transition-state theory on PBEsol with r2SCAN+rVV10's prefactor predicts that a single Cu adatom on Cu(111) with a 3:1 Cu:Ta mixed surface layer (remark: not checked against measurements; the added element's arrangement is assumed) has an adatom hop rate per path along the easy diffusion direction at 25 °C of 1.1e+07 s⁻¹, an adatom hop rate per path along the easy diffusion direction at 100 °C of 1.4e+08 s⁻¹, an adatom hop rate per path along the easy diffusion direction at 250 °C of 2.5e+09 s⁻¹ and an adatom hop rate per path along the easy diffusion direction at 400 °C of 1.2e+10 s⁻¹.

transition-state theory on RPBE with PBEsol's prefactor predicts that a single Cu adatom on Ta(110) with Ni in a quarter of its top layer (remark: not checked against measurements; the added element's arrangement is assumed) has an adatom hop rate per path along the easy diffusion direction at 25 °C of 110000 s⁻¹, an adatom hop rate per path along the easy diffusion direction at 100 °C of 3.3e+06 s⁻¹, an adatom hop rate per path along the easy diffusion direction at 250 °C of 1.6e+08 s⁻¹ and an adatom hop rate per path along the easy diffusion direction at 400 °C of 1.4e+09 s⁻¹.

transition-state theory on PBEsol with r2SCAN+rVV10's prefactor predicts that an O adatom on Ru(0001) (remark: the same calculation in r2SCAN+rVV10 missed its lab check on barriers) has an adatom hop rate per path along the easy diffusion direction at 25 °C of 7.1 s⁻¹, an adatom hop rate per path along the easy diffusion direction at 100 °C of 2000 s⁻¹, an adatom hop rate per path along the easy diffusion direction at 250 °C of 1.2e+06 s⁻¹ and an adatom hop rate per path along the easy diffusion direction at 400 °C of 4.3e+07 s⁻¹.

transition-state theory on r2SCAN+rVV10 gives a single Ru adatom on two layers of pseudomorphic Ag on Mo(110) (remark: not checked against measurements; the added element's arrangement is assumed) an adatom hop rate per path along the easy diffusion direction at 25 °C of 4.6e+06 s⁻¹, an adatom hop rate per path along the easy diffusion direction at 100 °C of 6.8e+07 s⁻¹, an adatom hop rate per path along the easy diffusion direction at 250 °C of 1.5e+09 s⁻¹ and an adatom hop rate per path along the easy diffusion direction at 400 °C of 8.2e+09 s⁻¹.

transition-state theory on PBEsol with r2SCAN+rVV10's prefactor gives a single Mo adatom on W(110) under 3% of biaxial compression (remark: not checked against measurements) an adatom hop rate per path along the easy diffusion direction at 25 °C of 0.11 s⁻¹, an adatom hop rate per path along the easy diffusion direction at 100 °C of 51 s⁻¹, an adatom hop rate per path along the easy diffusion direction at 250 °C of 56000 s⁻¹ and an adatom hop rate per path along the easy diffusion direction at 400 °C of 2.7e+06 s⁻¹.